Within r2SCAN+rVV10, a neutral N atom on As's site in InAs(110) surface without adsorbates (periodic surface cell, 1.57 nm²) is found to have a Bader charge of the N atom (in the top atomic layer) of -1.44 e, a Bader charge of the N atom (in the second atomic layer) of -1.45 e, a Bader charge of the N atom (in the third atomic layer) of -1.44 e, a Bader charge of the N atom (in the fourth atomic layer) of -1.44 e and a Bader charge of the N atom (in the sixth atomic layer) of -1.44 e.
A neutral N atom on C's site in bare diamond(001) surface, 2×1 reconstructed (periodic surface cell, 1.01 nm²) was studied in r2SCAN+rVV10 (remark: a carrier lies partly on the slab's underside; its electronic state is in doubt; the reference's carrier lies at the surface, so it depends on that one's depth), where its Bader charge of the N atom (in the second atomic layer) equals -0.88 e, its Bader charge of the N atom (in the third atomic layer (between the dimer rows)) equals -0.82 e, its Bader charge of the N atom (in the fourth atomic layer (between the dimer rows)) equals -0.82 e and its Bader charge of the N atom (in the fourth atomic layer (under a dimer row)) equals -0.95 e.